monoclinic ZrCu2Se3 (space group C2/m) was studied in PET-OMat-S (machine-learned potential) (remark: without LO-TO splitting), where its highest zone-center phonon frequency equals 264 cm-1.
tetragonal HgLaSbO (space group P4/nmm) (in the LaHgAsO lattice) was studied in r²SCAN+rVV10, where its density of states within about 0.2 eV of the Fermi level equals 0.041 states/eV per atom.
orthorhombic ScHf3N (space group Cmcm) was studied in PET-OMAD-S (machine-learned potential), where its bulk modulus equals 106 GPa.
GaAl3SbAs3 (space group R3m) was studied in AM05, where its mean electron effective mass equals 0.31 m_e.
cubic MgTi3C (space group Pm-3m) was studied in r2SCAN, where its bulk modulus equals 139 GPa.
Within r²SCAN+D3(BJ), HfSeH2 (space group R-3m) (remark: without LO-TO splitting) is found to have a highest zone-center phonon frequency of 1353 cm-1.
Within PBEsol, Cs3RbLi2P2 (space group Pm) (+3% uniaxial strain along [100]) is found to have an energy relative to the unstrained cell of 0.683 meV/atom and a uniaxial stress, positive in tension of 0.211 GPa.
tetragonal AlGa2InP4 (space group P-42m) (+0.5% (001) biaxial strain) was studied in PBEsol (remark: doubtful), where its mean electronic relative permittivity equals 10.25 and its long-wavelength refractive index (mean over directions) equals 3.202.
orthorhombic Zn2BeS3 (space group Imm2) was studied in PBEsol, where its transverse speed of sound in a polycrystal equals 3.372 km/s and its elastic Debye temperature equals 431.9 K.
Within evGW0@PBEsol, Rb2Li2ZnCdSe4 (space group C222) (on the lattice of Rb2Li2MgZnSe4) is found to have a calculated band gap of 3.1 eV.
rhombohedral Al2In3AsSb4 (space group R3m) was studied in r2SCAN, where its volume equals 31 Å³/atom.
Within r2SCAN, Ca2Os2Ge2C (space group C2/m) (+3.6% shear strain between [010] and [001]) is found to have a mean distance to the nearest neighbour of 2.263 Å, a shortest distance from Os to its first shell of neighbours of 1.867 Å and a longest distance from Os to its first shell of neighbours of 1.867 Å.
In4TeSeS2 (space group Cm) was studied in HSE06+D3(BJ), where its hole mass (harmonic mean over directions) equals 0.276 m_e, its shear modulus (Hill average) equals 16.35 GPa, its Young's modulus (Hill average) equals 41.70 GPa, its highest zone-centre vibration of the computed cell equals 301.7 cm⁻¹ and its Poisson's ratio (Hill average) equals 0.275.
Within PET-MAD-S 1.6 (machine-learned potential), AgY2AsTe2 (space group I-4m2) (on the lattice of AgIn2AsTe2) is found to have a lowest optical phonon at the zone centre (negative if imaginary) of -29.54 cm⁻¹.
Hf3TiRh2 (space group P4mm) (-0.75% biaxial strain in the (001) plane) was studied in r2SCAN, where its lowest optical phonon at the zone centre (negative if imaginary) equals 64.94 cm⁻¹.
Within HSE12s, ScAg2Ga2 (space group I4/mmm) (remark: without LO-TO splitting) is found to have a highest zone-center phonon frequency of 256 cm-1.